With PBEsol, we obtain for the Co-Al compound CoAl2 in P-3m1 (under an applied pressure of 4 GPa) a magnetic moment of 0.13 μ_B/atom. When Na2CoFeF7 (Imma) is measured, the saturation moment per atom is 0.109 μB (weberite, 4.2 K). With r2SCAN, we obtain for the sodium cobalt iron fluoride Na2CoFeF7 in Imma a magnetic moment of 0.18 μ_B/atom.